First-principles data

Formula & System & Theory & Remark & C 1s BE (vs. E$_{vac}$ of the adsorbate-free surface, one-point calibration to experiment) [eV] \\
\hline
a-SiO$_{2}$ (4.1 OH/nm²) & C atom (in a molecule with no bond to the surface; bonded to 2 H, O and C) of intact adsorbed SiMe3(OEt), at a coverage of 0.69/nm² & PBEsol ΔSCF on r²SCAN+rVV10 geometries & its lab check passed, but had no case like this; one small patch, and a learned potential made the glass; the surface is metastable, as it has a lower form & 291.91 \\